Calculated properties

Calculations on U2O2Te (space group I4/mmm) with PBEsol+U yield a largest spin moment on one atom of 2.718 μB. With r2SCAN, we obtain for TiPdNi4 (space group F-43m) (-2.4% uniaxial strain along [001]) a volume of 11.8 Å³ per atom.